Calculations on ZnO in P3m1 with hybrid DFT (HSE06) yield a computed min. direct gap of 2.48 eV and a computed E$_g$ (with SOC) of 2.45 eV. Experimentally, ZnO (phase not stated) has a band gap of 3.44 eV (direct, extrapolated to 0 K). Experimentally, ZnO (wurtzite, P63mc) has a band gap of 3.4 eV (300 K). With DFT (r2SCAN), we obtain for CuZrF$_6$ in I4/mmm a computed min. direct gap of 0.94 eV.